{"compound": "Ir4Rh5Ni(110) surface", "space_group": "P4/mmm", "system": "3.8 Å thick film", "method": "HSE06", "remark": "doubtful", "work function Φ [eV]": 5.1}
{"compound": "HfPdNiAl(11-20) surface", "space_group": "P-6m2", "system": "10.4 Å thick film", "method": "HSE06", "work function Φ [eV]": 4.3}
{"compound": "Mg6Ga5Al(001) surface", "space_group": "Immm", "system": "6.4 Å thick film", "method": "SCAN+rVV10", "work function Φ [eV]": 3.9}
{"compound": "IrB(100) surface", "space_group": "Cmcm", "system": "4.0 Å thick film", "method": "r²SCAN+SOC", "work function Φ [eV]": 5.1}
{"compound": "ZrAu2Al(10-10) surface", "space_group": "P63/mmc", "system": "7.6 Å thick film", "method": "MS-B86bl", "work function Φ [eV]": 4.1}
{"compound": "Ba2CaTaO6", "space_group": "C2/m", "system": "(010) surface, 11.9 Å film", "method": "WC", "work function Φ [eV]": 5.4}
{"compound": "HfTa2Al2", "system": "(100)-oriented film, slab thickness of about 11 Å, indexed in the ordered cell, Al atoms nearest the surface replaced with In", "method": "HSE06", "work function Φ [eV]": 4.3}
{"compound": "CuBiO3", "space_group": "Pnma", "system": "(100) surface, 9.9 Å film", "method": "vdW-DF-cx", "work function Φ [eV]": 5.5}
{"compound": "Ti6Bi2N(0001) surface", "space_group": "P-3m1", "system": "14.4 Å thick film", "method": "r²SCAN+rVV10+SOC", "work function Φ [eV]": 4.0}
{"compound": "ZrTaSi(001) surface", "space_group": "I4/mmm", "system": "14.6 Å thick film", "method": "LDA", "work function Φ [eV]": 2.9}
{"compound": "Ta5Co(100) surface", "space_group": "C2/m", "system": "4.8 Å thick film", "method": "GGA-PBEsol", "work function Φ [eV]": 3.9}
{"compound": "beta-WB", "space_group": "Cmcm", "system": "(100) surface, 6.3 Å film", "method": "HSE06", "work function Φ [eV]": 4.8}
{"compound": "CaCo2P2(100) surface", "space_group": "P4/nmm", "system": "3.8 Å thick film", "method": "r²SCAN", "remark": "doubtful", "work function Φ [eV]": 3.5}
{"compound": "Pt2AgB(11-20) surface", "space_group": "R3m", "system": "7.6 Å thick film", "method": "r²SCAN", "work function Φ [eV]": 5.1}
{"compound": "Ga2SbS4(100) surface", "space_group": "I4/m", "system": "3.6 Å thick film", "method": "r²SCAN", "work function Φ [eV]": 6.0}
{"compound": "2H-VS2", "space_group": "P63/mmc", "system": "sheet, 2 layers", "method": "r²SCAN+rVV10", "work function Φ [eV]": 5.9}